Calculated properties

formula, space group, case, functional, result
Ag2SnTe2S, "Cmc2_1, no. 36", -, G₀W₀@r2SCAN (with r2SCAN's spin-orbit coupling added), calculated least direct gap by G0W0 with spin-orbit coupling 0.45 eV; calculated excess of the least direct gap over the band gap by G0W0 with spin-orbit coupling 0.00 eV
GeSiS3, "C2/m, no. 12", -, HSE06, calculated band gap 2.42 eV
AgGa3As2Se2, "P-4m2, no. 115", -, r2SCAN, energy of formation -0.48 eV/atom
SrCu9Zn2, I41/amd, -, r2SCAN, energy of formation -0.06 eV/atom
GdVO4, I41/a, (001) surface, r2SCAN, surface energy 0.82 J/m2
SrGa2B2O7, "Cmcm, no. 63", -, r2SCANh, static permittivity 8.8
Lu6Zn23, "Fm-3m, no. 225", -, r2SCAN, net moment 0.00 μB/atom
orthorhombic perovskite ScAlO3, -, -, r2SCAN0, calculated band gap 7.77 eV